Computed values

With HSE06 + one-dimensional multiphonon theory, we obtain for $\mathrm{Mo_{In}}$-$\mathrm{V_{In}}$ in bixbyite In$_{2}$O$_{3}$ (No. 206) (6-fold O-coordinated In site (mean distance 2.19 Å) and 6-fold O-coordinated In site (mean distance 2.19 Å), total magnetic moment 1 μB for q = +3 and 0 μB for q = +2) (remark: one charge is never the lowest (negative U); a lower electronic state was found; other routes probably dominate; such values missed their lab check badly, and real capture can be far faster) a σ$_{n}$ (direct multiphonon, 300 K, q = +3) of 2.4e-15 cm², a σ$_{n}$ (direct multiphonon, 150 K, q = +3) of 5e-15 cm², a σ$_{n}$ (direct multiphonon, 450 K, q = +3) of 1.5e-15 cm², a direct multiphonon electron capture coefficient at 300 K for the defect in charge state +3 of 5.9e-08 cm³/s and an activation energy of the electron capture cross-section near 300 K, charge state +3 of -0.03 eV. Calculations on $\mathrm{O_{N}}$-$\mathrm{F_{i}}$ in GaN (charge 0, Cs symmetry, local vibrational mode: the 3rd highest of 5, mainly a stretch of Ga-F, in a phonon gap) with HSE06 at r2SCAN's lattice (remark: its lab check passed, but had no case like this) yield a harmonic wavenumber for a supercell of 72 lattice sites with single-k-point sampling of 451 1/cm. With PBEsol, we obtain for the band of the O-H stretch of OH bonded to Ga (one mode per cell) at the reacting site after the step O-SiH2(NEt2)* + H2O → O-SiH2(OH)* + HNEt2 (earlier: SiH2(NEt2)2 binds at O-H and loses NEt2 as HNEt2) on amorphous InGaZnO$_{4}$ surface with 6.9 OH groups per nm² (cell covering 1.2 square nanometres) (remark: not checked against measurements; one small patch, and a learned potential made the glass; the product may have lower forms) an I$_{IR}$ per cell (E ⊥ surface) of 2.8 km/mol. With HISS, we obtain for $\mathrm{Y_{Hf}}$-$\mathrm{H_{i}}$ in m-HfO$_{2}$ (spin magnetic moments of 1 and 0 μB in charge states -1 and -2, respectively, metastable in charge state -2) (remark: one charge is never the lowest (negative U); a lower electronic state was found; the pair isn't bound at some charges; such values missed their lab check) a Franck–Condon relaxation energy in charge state -1 after a vertical transition from charge state -2 of 0.90 eV, a Huang–Rhys factor in charge state -1, starting from the geometry of charge state -2 of 25, a ħω_eff, charge state q = -1, along the -1/-2 configuration coordinate of 28 meV, a Franck–Condon relaxation energy in charge state -2 after a vertical transition from charge state -1 of 0.68 eV, a Huang–Rhys factor in charge state -2, starting from the geometry of charge state -1 of 18 and a ħω_eff, charge state q = -2, along the -1/-2 configuration coordinate of 28 meV. Calculations on $\mathrm{P_{Si}}$-$\mathrm{V_{Si}}$ in 4H-SiC (Si(h) and Si(k) sites, total magnetization 2 μ_B (q = -1) and 1 μ_B (q = -2)) with HSE06 (remark: the carrier changes its orbital on the way; such barriers missed their lab check, and real ones can be far lower) yield a Marcus electron-capture barrier, q = -1 of 0.19 eV. Calculations on ZrSi2 (Cmcm) (C49 structure, axes c < a < b, in shear on (010) along [001], other stresses relaxed) with r2SCAN yield a G (small strain) of 110 GPa. Calculations on an In atom (bonded to 5 O and 1 H; to 5 O without the defect; 1.85 Å from the defect) at interstitial H (charge -1; as H on metal; nearest metals In at 1.8 Å, In at 1.9 Å, Zn at 2.9 Å, Zn at 3.0 Å and Zn at 3.2 Å) in amorphous In-Zn-O with In:Zn = 1:1 with LAK on r2SCAN geometries (remark: such values missed their lab check, which had only other elements; a learned potential made the glass; usually not the lowest form at this charge) yield a ¹¹⁵In C_Q of 202 MHz. Calculations on $\mathrm{F_{O}}$-$\mathrm{N_{O}}$ in zircon-type HfSiO$_{4}$ (q = +1, S = 1/2, approximate Cs symmetry) with PBEsol on HSE06 geometries yield a net unpaired spin on all fluorine atoms combined of 0.00 electrons, a net unpaired spin on all hafnium atoms combined of -0.01 electrons, a net unpaired spin on all nitrogen atoms combined of 0.79 electrons, a net unpaired spin on all oxygen atoms combined of 0.21 electrons and a net unpaired spin on all silicon atoms combined of 0.01 electrons. With HSE06+rVV10 on r2SCAN+rVV10 geometries, we obtain for one Ca atom on free-standing monolayer 1H-MoS2 with Nb in place of one Mo (remark: the same calculation in r2SCAN+rVV10 missed its lab check) an E$_{ads}$ at the most favorable site, referenced to the isolated atom, positive for binding of 3.51 eV, a transition-state energy relative to the isolated atom, for passage through the sheet of 4.11 eV, an energy at the most stable site relative to an adatom on the pristine sheet of -1.96 eV and an energy relative to an adatom on the pristine sheet at the transition state for passing through of 5.65 eV. With harmonic transition-state theory on RPBE//rev-vdW-DF2, we obtain for the splitting of surface-bound SiH$_{3}$Cl into surface-bound SiH$_{3}$ and Cl on the Ni/Si-terminated (111) face of NiSi already carrying 1.7 CH$_{2}$CHCH$_{2}$ adsorbates per square nanometer (1.16 nm² of surface per periodic cell) a log10 of the site-normalized backward rate constant in s⁻¹ at unit coverages, 300 °C of -2.6 and a log10 of the reactive sticking coefficient at 300 °C, neglecting site blocking by the layer of -8.7. With rev-vdW-DF2, we obtain for the band of the O-H stretch of OH bonded to Si (one mode per cell) at the reacting site after the step O-HfCl3* + H → O-HfCl2* + HCl (earlier: HfCl4 binds at O-H and loses Cl as HCl) on SiO$_{2}$(101) (α-cristobalite, 4.9 single silanols/nm²) (cell covering 1.6 square nanometres) (remark: not checked against measurements; the product may have lower forms) an I$_{IR}$ per cell (E ⊥ surface) of 43 km/mol. With PBEsol on HSE06 geometries, we obtain for $\mathrm{Mg_{Hf}}$-$\mathrm{Ti_{Hf}}$ in HfZrO$_{4}$ (No. 7) (polar orthorhombic phase, Hf and Zr in alternate (001) planes, charge -1, spin 1/2, about C1 symmetry, nucleus: Zr with 7 O at 2.03 to 2.29 Å, 2.29 Å from the atom with the most spin) (remark: this charge is never the stable one; the isotropic part is numerically unsure by about 3 MHz; the isotropic part lacks core polarization) an a$_{iso}$(⁹¹Zr) of 7.61 MHz. Calculations on TS1 for aqueous HF$_{2}$⁻/NH$_{4}$⁺ cleavage of the Si-N bond in the silicon nitride cluster Si(NH$_{2}$)(OH)$_{2}$-NHSiH$_{3}$ (3 further explicit waters, etchant at 1 mol/L, its parts already together, associative path; at this point: Si-F forms) with B3LYP-D4/C-PCM yield a Si–N distance to the leaving group of 1.699 angstrom, a magnitude of the imaginary vibrational frequency of 91 1/cm, a r(Si–F, forming) of 2.621 angstrom and an entering group–reaction centre–leaving group angle of 79 °. With RPBE-D3//r2SCAN+rVV10, we obtain for MgCp2 adsorbed on hydroxylated rutile SnO2(110), with 4.7 terminal OH and 4.7 bridging OH per nm² (coverage 0.78 per nm², intact) (remark: not checked against measurements; partly dissociated, with a bond stretched by over 18%; the gap nearly closes, so it's sensitive to the cell and method; depends on the slab's thickness) an adsorption energy, negative when adsorption is favourable of -1.32 eV. Calculations on a single Ir_Al defect 5.3 Å beneath the Al-terminated Al$_{3}$Ta(110) surface with rev-vdW-DF2 (remark: this method missed its lab check on pure metals) yield a formation energy of substitutional Ir on the Al site (referenced to the elemental solids) of -0.15 eV. Calculations on the O atom (of those within 4 Å) whose 1s level changes most at an O vacancy holding one H (charge +1) in amorphous oxide with a metal composition of In:Ga:Zn = 1:3:2 with LAK ΔSCF on r2SCAN geometries (remark: not checked against measurements; a learned potential made the glass; without the cell's charged background, about 0.2 eV higher per unit of positive charge; some sites include a lasting rearrangement of the glass) yield a mean O 1s core-level binding-energy shift over 24 sites (relative to the O mean in the defect-free film) of 0.33 eV, an E$_{b}$(O 1s, lowest of 24 sites) − E$_{b}$(O 1s, defect-free film mean) of -0.87 eV, a maximum ΔE$_{B}$(O 1s) over 24 sites, referenced to the mean for O in the defect-free film of 1.15 eV, a chemical shift of the O 1s binding energy with respect to its average in the defect-free film, averaged over the 6 O atoms bound to 2 Ga and 1 Zn of 0.13 eV and a chemical shift of the O 1s binding energy with respect to its average in the defect-free film, averaged over the 3 O atoms bound to 1 In and 2 Ga of 0.48 eV. Calculations on an O atom (bonded to 1 Ga and 3 Zn; 3.66 Å from the defect) at interstitial H (charge +1; as a hydroxyl; nearest metals Ga at 2.4 Å, Zn at 2.4 Å, Ga at 2.7 Å, Ga at 2.7 Å and Zn at 2.9 Å) in amorphous Ga-Zn-O with Ga:Zn = 1:1 with LAK on r2SCAN geometries (remark: such values missed their lab check; a learned potential made the glass; includes a lasting rearrangement of the glass) yield a C_Q (e²qQ/h) of ¹⁷O of 2.42 MHz. Calculations on *HCOOH → *CHOH + *O on CO*-precovered Mo(110), 7.1 CO* nm⁻² (1.12 nm² of surface per periodic cell) with rev-vdW-DF2 (remark: this method missed its lab check on clean surfaces' barriers; the barrier may be far too high, as the top wasn't joined to the reactant; any barrier to entering the layer is left out; no saddle, as the path falls straight to the products) yield an E$_{max}$(proposed path) − E(gas-phase reactant) of -1.11 eV. Calculations on the $\mathrm{Ti_{Al}}$ defect in AlSb (charge state -1, 2 unpaired electrons, free-carrier scattering neglected, defect concentration 1 × 10²⁰ cm⁻³) with r2SCAN + T-matrix and Boltzmann transport (remark: this method missed its lab check on dopants that give free carriers; the defect's scattering is probably a little low; leaves out scattering by the defect's spin or reorientation) yield an average phonon-defect scattering rate at 0.5 THz due to force-constant changes only of 0.082 ns⁻¹, an average phonon-defect scattering rate at 1 THz due to force-constant changes only of 1.9 ns⁻¹, an average phonon-defect scattering rate at 1.5 THz due to force-constant changes only of 29 ns⁻¹, an average phonon-defect scattering rate at 2 THz due to force-constant changes only of 64 ns⁻¹ and an average phonon-defect scattering rate at 3 THz due to force-constant changes only of 34 ns⁻¹. Calculations on the protolytic cleavage of a ligand from WBr5 by (CH3)3CNH2 yielding W((CH3)3CNH)Br4 and HBr in the gas phase with ωB97X-D3(BJ) yield a doublet TS entropy relative to isolated reactants (T = 298 K, p = 1 bar) of -189.0 J/(mol K) and a change in zero-point energy on going from the free reactants to the doublet transition state of -11.2 kJ mol⁻¹. With HSE06, we obtain for the $\mathrm{Ta_{i}}$ defect in rhombohedral Bi$_{2}$Te$_{3}$ (remark: a lower state may be missing; spin-orbit coupling matters here, and is left out; less sure for a partly filled d or f shell; a charge may not be stable; an unsure finite-size correction; this method missed its lab check) a (+5/+4) charge transition level above the VBM of 0.16 eV and a (+5/+4) charge transition level below the CBM of 0.70 eV. With RPBE//rev-vdW-DF2, we obtain for CH$_{3}$CHI on Ir(111) with 1.9 hfac nm⁻² preadsorbed (1.61 nm² cell, hfac: hexafluoroacetylacetonate) (remark: the same calculation in rev-vdW-DF2 missed its lab check on clean surfaces) an energy of formation from CH$_{4}$(g), HI(g) and H$_{2}$(g) of 2.86 eV. Calculations on the reaction Ga(OCH3)* + F* + Si(CH3)3(OCH3)(g) → Ga(OCH3)2* + SiF(CH3)3(g) at the added Ga atom (originally bonded to 6 F) on (01-12) surface of GaF$_{3}$ with one extra GaF$_{3}$ unit (simulation cell with a 2.01 nm² cross-section parallel to the surface) with ωB97M-V//r2SCAN+rVV10 (remark: not checked against measurements; a state may be metastable) yield a reaction energy ΔE for taking up the ligand of -0.75 eV. With transition-state theory on r2SCAN+rVV10 with PBEsol's prefactor, we obtain for a sulfur adatom on rhodium (110) (remark: this method missed its lab check on barriers; the slab's magnetism may be an artefact) a hop frequency per pathway in the second easiest direction at 25 °C of 12 s⁻¹, a hop frequency per pathway in the second easiest direction at 100 °C of 2000 s⁻¹, a hop frequency per pathway in the second easiest direction at 250 °C of 700000 s⁻¹ and a hop frequency per pathway in the second easiest direction at 400 °C of 1.8e+07 s⁻¹. With r2SCAN ΔSCF, we obtain for a random atom in amorphous oxide with a metal composition of In:Ga:Zn = 1:3:6 (no defects introduced) (remark: not checked against measurements; a learned potential made the glass) a mean In 3d core-level binding-energy shift over 16 sites (relative to the In mean in the defect-free film) of 0.09 eV, an E$_{b}$(In 3d, lowest of 16 sites) − E$_{b}$(In 3d, defect-free film mean) of -0.29 eV, a maximum ΔE$_{B}$(In 3d) over 16 sites, referenced to the mean for In in the defect-free film of 0.42 eV, a 1-sigma scatter of the indium 3d core-electron binding energy shift (ΔCEBE) across 16 sites of 0.24 eV, an In 3d XPS binding-energy shift from the element's average in the defect-free film (mean over the 8 sites 5-fold coordinated by O) of 0.07 eV and an In 3d XPS binding-energy shift from the element's average in the defect-free film (mean over the 7 sites 6-fold coordinated by O) of 0.08 eV. With LDA, we obtain for o-ZrO$_{2}$ (Pca2₁, polar) (epitaxial constraint: polar phase (011), biaxial strain -3%, orientation chosen by lowest energy for this phase) (remark: not checked against measurements) a shortest edge length of the pseudo-cubic unit cell of 5.024 angstrom, an intermediate pseudo-cubic cell parameter of 5.034 angstrom and a longest edge of the pseudocubic cell of 5.057 angstrom. Calculations on a surface Mg atom (bonded to 3 O, and to C of the adsorbate; 0.5 Å above the adsorbate-free surface's top heavy atom) beside the adsorbed product of the step AlMe3 → AlMe2* + Me* on bare MgO(100) (coverage 0.71 per nm²) with r2SCAN on r2SCAN+rVV10 geometries (remark: the product may have lower forms) yield a ground-state q$_{Bader}$(Mg) of 1.66 e and a Bader charge on Mg in the core-hole state, including the charge of the hole of 2.15 e. With PBE0-D3(BJ)//ωB97X-D3(BJ), we obtain for the gas-phase oxidative addition Pt(acac)2 + N2H4 → Pt(acac)2(NH2)2 (acac: acetylacetonate) (remark: the same calculation in ωB97M-V missed its lab check on transition metals' reaction enthalpies) an enthalpy of reaction at 298 K of -11.9 kJ mol⁻¹. With RPBE on rescaled r2SCAN geometries, we obtain for the $\mathrm{Ar_{i}}$ defect in TiC (No. 225) (alternative low-energy site, Ar kicks out a host C atom and occupies its site, coordinated by 6 Ti and 12 C, 0.04 Å from the nearest ideal C position, with host C displaced off-lattice) (remark: not checked against measurements; the lowest interstitial has a host atom off its site, which may take a high barrier to reach) a relative energy E$_{rel}$ with respect to the site most favoured by r2SCAN (Ar with 6 Ti and 4 C neighbours, host C pushed off its lattice site, no zero-point correction) of 0.10 eV. Calculations on a free-standing (0001) slab, 1.78 nm thick, of Re (No. 194) (at 300 K, for charge transport in the [11-20] direction in a slab of 8 atomic planes) with r2SCAN (remark: not checked against measurements) yield a ballistic conductance per unit width for a Fermi level shift of -0.2 eV of 30.9 G₀/nm, a ballistic conductance per unit width for a Fermi level shift of -0.1 eV of 27.0 G₀/nm, a ballistic conductance per unit width for a Fermi level shift of +0.1 eV of 22.1 G₀/nm and a ballistic conductance per unit width for a Fermi level shift of +0.2 eV of 22.5 G₀/nm. With LC-ωPBE-D3(BJ)/SMD//B3LYP-D4 with no outer waters and a literature proton hydration energy, we obtain for the aqueous half-reaction [Cu(C6H8N3O2)(H2O)4]⁺ + e⁻ ⇌ [Cu(C6H8N3O2)(H2O)] + 3 H2O (ligand, in any protonation state: L-histidinate) (remark: the same calculation in ωB97M-V/SMD missed its lab check; the method's mean absolute error on like measurements is 0.44 V) a standard reduction potential vs. SHE of 0.37 V. With r2SCAN, we obtain for interstitial O near the interface of amorphous HfO2 on amorphous InGaZnO4 (3.2 Å into the amorphous HfO2 from interface 2, bonded to 1 Hf + 1 O at charge +2, bonded to 1 Ga + 2 In + 1 Zn at charge -2) (remark: one site in one model; one charge is only metastable; the glass itself may hold the carrier; the defect moves or rebonds away from this site; not converged with the cell's size; its depth differs with its charge; the same calculation in HSE06 missed its lab check) a defect level (-1/-2) above E$_{V}$ of a-InGaZnO$_{4}$ of 0.05 eV.